At the LAK on r²SCAN geometries level, cubic SiC (3C, F-43m) with 6.25% of the carbon atoms replaced by magnesium (3.0×10²¹ cm⁻³) (periodic array of neutral dopants, at the undoped r2SCAN lattice, site symmetry 3m, no spin-orbit coupling) (remark: not checked against measurements; another form is close in energy, and other methods may prefer it; the conduction band edge is ill-defined) shows a doping-induced energy shift of the bottom level of the split CB edge manifold of -0.556 eV, an unfolding weight of the lowest-energy CBM sublevel of 26 %, a change in energy on doping of the second-lowest level arising from the conduction band edge splitting of -0.084 eV, a CB-edge spectral weight in the 2nd-lowest split level of 37 %, an energy shift upon doping of the third-lowest level of the split conduction band minimum of 0.075 eV and a spectral weight of the third-lowest component of the split conduction band edge of 30 %.

At the TASK on r²SCAN+rVV10 geometries level, the 2H polytype of WSe2 (P63/mmc) with rhenium replacing 12.5% of the tungsten (2.0×10²¹ dopant atoms per cm³) (bulk layered crystal, periodic array of neutral dopants, at the undoped r2SCAN+rVV10 lattice, site symmetry mm2, no spin-orbit coupling) (remark: not checked against measurements; another form is close in energy, and other methods may prefer it; its carriers are neither clearly free nor bound; the conduction band edge is ill-defined) shows a doping-induced energy shift of the bottom level of the split CB edge manifold of -0.817 eV, an unfolding weight of the lowest-energy CBM sublevel of 24 %, a change in energy on doping of the second-lowest level arising from the conduction band edge splitting of -0.078 eV, a CB-edge spectral weight in the 2nd-lowest split level of 9 %, an energy shift upon doping of the third-lowest level of the split conduction band minimum of 0.170 eV and a spectral weight of the third-lowest component of the split conduction band edge of 53 %.

At the HSE06 on r²SCAN geometries level, Bi-substituted ZnO (P63mc, Zn-site dopant fraction 6.25%, dopant concentration 2.6×10²¹ cm⁻³) (periodic array of neutral dopants, at the undoped r2SCAN lattice, no spin-orbit coupling) (remark: not checked against measurements) shows a doping-induced energy shift of the bottom level of the split CB edge manifold of -2.806 eV, an unfolding weight of the lowest-energy CBM sublevel of 15 %, a change in energy on doping of the second-lowest level arising from the conduction band edge splitting of -2.650 eV, a CB-edge spectral weight in the 2nd-lowest split level of 15 %, an energy shift upon doping of the third-lowest level of the split conduction band minimum of 0.451 eV and a spectral weight of the third-lowest component of the split conduction band edge of 63 %.

At the r²SCAN on r²SCAN+rVV10 geometries level, the 2H polytype of WSe2 (P63/mmc) with vanadium replacing 12.5% of the tungsten (2.0×10²¹ dopant atoms per cm³) (bulk layered crystal, periodic array of neutral dopants, at the undoped r2SCAN+rVV10 lattice, no spin-orbit coupling) (remark: not checked against measurements) shows an energy change from undoped to doped crystal for the lowest majority-spin sublevel of the conduction band minimum of -0.053 eV, a share of spectral weight held by the lowest level resulting from the splitting of the majority-spin CBM of 29 %, a doping-induced shift of the second-lowest majority-spin CBM sublevel of 0.062 eV and a w_2 of the split conduction band minimum (majority spin) of 59 %.

At the TASK on r²SCAN geometries level, In2O3 (cubic, Ia-3) with a substitutional Pb content of 9.5×10²⁰/cm³ (3.12% of In lattice sites) (periodic array of neutral dopants, site beside 6 O, at the undoped r2SCAN lattice, site symmetry 2, no spin-orbit coupling) (remark: not checked against measurements; another form is close in energy, and other methods may prefer it; its carriers are neither clearly free nor bound; the conduction band edge is ill-defined) shows an energy change from undoped to doped crystal for the lowest majority-spin sublevel of the conduction band minimum of -0.559 eV, a share of spectral weight held by the lowest level resulting from the splitting of the majority-spin CBM of 67 %, a doping-induced shift of the second-lowest majority-spin CBM sublevel of 0.777 eV and a w_2 of the split conduction band minimum (majority spin) of 32 %.

At the TASK on r²SCAN geometries level, BAs (space group F-43m) doped with Ge to 1.1×10²¹ cm⁻³ (3.12% substitution of B) (periodic array of neutral dopants, at the undoped r2SCAN lattice, no spin-orbit coupling) (remark: not checked against measurements) shows a doping-induced energy shift of the bottom level of the split CB edge manifold of -0.131 eV, an unfolding weight of the lowest-energy CBM sublevel of 88 %, a change in energy on doping of the second-lowest level arising from the conduction band edge splitting of -0.072 eV and a CB-edge spectral weight in the 2nd-lowest split level of 9 %.

According to TASK on r²SCAN geometries, GaAlAs2 in the P-4m2 structure with 6.25% O occupancy of the As sublattice (1.4×10²¹ cm⁻³) (ordered alloy, periodic array of neutral dopants, at the undoped r2SCAN lattice, site symmetry mm2, no spin-orbit coupling) (remark: not checked against measurements; another form is close in energy, and other methods may prefer it; the conduction band edge is ill-defined) has an energy change from undoped to doped crystal for the lowest majority-spin sublevel of the conduction band minimum of -1.380 eV, a share of spectral weight held by the lowest level resulting from the splitting of the majority-spin CBM of 18 %, a doping-induced shift of the second-lowest majority-spin CBM sublevel of -0.477 eV, a w_2 of the split conduction band minimum (majority spin) of 19 %, a majority-spin ΔE_CB of the third-lowest split conduction band edge level on doping of 0.384 eV and a majority-spin spectral weight of the third-lowest level of the split bottom of the conduction band of 28 %.

According to TASK on r²SCAN geometries, GaAlAs2 (P-4m2) with C on 6.25% of the Ga sites (6.8×10²⁰ cm⁻³) (ordered alloy, periodic array of neutral dopants, at the undoped r2SCAN lattice, no spin-orbit coupling) (remark: not checked against measurements; the conduction band edge is ill-defined) has an energy change from undoped to doped crystal for the lowest majority-spin sublevel of the conduction band minimum of -1.184 eV, a share of spectral weight held by the lowest level resulting from the splitting of the majority-spin CBM of 17 %, a doping-induced shift of the second-lowest majority-spin CBM sublevel of -0.100 eV, a w_2 of the split conduction band minimum (majority spin) of 44 %, a majority-spin ΔE_CB of the third-lowest split conduction band edge level on doping of 0.108 eV and a majority-spin spectral weight of the third-lowest level of the split bottom of the conduction band of 17 %.

According to TASK on r²SCAN geometries, InSb:Ge (F-43m, N_Ge = 9.0×10²⁰ cm⁻³, 6.25% of In sites) (periodic array of neutral dopants, at the undoped r2SCAN+rVV10 lattice, no spin-orbit coupling) (remark: not checked against measurements) has a doping-induced energy shift of the bottom level of the split CB edge manifold of -0.382 eV, an unfolding weight of the lowest-energy CBM sublevel of 85 %, a change in energy on doping of the second-lowest level arising from the conduction band edge splitting of 1.083 eV and a CB-edge spectral weight in the 2nd-lowest split level of 13 %.

At the r²SCAN on r²SCAN+rVV10 geometries level, the 2H polytype of WSe2 (P63/mmc) with chlorine replacing 6.25% of the selenium (2.0×10²¹ dopant atoms per cm³) (bulk layered crystal, periodic array of neutral dopants, at the undoped r2SCAN+rVV10 lattice, no spin-orbit coupling) (remark: not checked against measurements) shows a doping-induced energy shift of the bottom level of the split CB edge manifold of -0.342 eV, an unfolding weight of the lowest-energy CBM sublevel of 23 %, a change in energy on doping of the second-lowest level arising from the conduction band edge splitting of -0.124 eV, a CB-edge spectral weight in the 2nd-lowest split level of 48 %, an energy shift upon doping of the third-lowest level of the split conduction band minimum of -0.058 eV and a spectral weight of the third-lowest component of the split conduction band edge of 13 %.

At the HSE06 on r²SCAN geometries level, In-doped cubic ZnS (F-43m) with 6.25% of the Zn sites substituted (1.6×10²¹ cm⁻³) (periodic array of neutral dopants, at the undoped r2SCAN lattice, no spin-orbit coupling) (remark: not checked against measurements; the conduction band edge is ill-defined) shows an energy change from undoped to doped crystal for the lowest majority-spin sublevel of the conduction band minimum of -0.882 eV, a share of spectral weight held by the lowest level resulting from the splitting of the majority-spin CBM of 58 %, a doping-induced shift of the second-lowest majority-spin CBM sublevel of 0.591 eV and a w_2 of the split conduction band minimum (majority spin) of 41 %.